We ran HSE06 on Ga4 Hf1 Sc3 Ta4 in I4mm, no. 107 (-1.5% strain applied along the [100] axis) and found that its computed band-gap energy is 0.0 eV.
We ran HSE12s on orthorhombic Cu2GeSe3 in Imm2 (+1% biaxial strain in the (010) plane) (remark: doubtful) and found that its computed band-gap energy is 0.3 eV. When unstrained Cu2GeSe3 (Imm2) is measured, the band gap is 0.8 eV.